When NaNi2CoO6 in Cm is calculated with r2SCAN+U+rVV10, the total magnetic moment per atom is 0.00 μ_B/atom.